Simulation summary

At the G0W0 with spin-orbit coupling level, LiHS (space group Ama2) shows a calculated band-gap energy of 6.27 eV.

At the r2SCAN meta-GGA level, BaSrSnO4 (space group Cmc21) shows an average volume per atom of 15.7 Å^3/atom.

According to r2SCAN+rVV10 with independent particles and HSE06's gap, Ba2ZrS4 (space group I4/mmm) has an IPA optical dielectric constant of 6.37, a spread in the absorption edge across light polarizations of 0.92 eV, a maximum theoretical power conversion efficiency (PCE) of a solar absorber layer 500 nm thick of 19.0 % and an α at λ = 589 nm of 0.93 per μm.

According to r2SCAN+rVV10, InBiTe$_2$ (space group R-3m) has an average volume per atom of 32.8 Å^3/atom.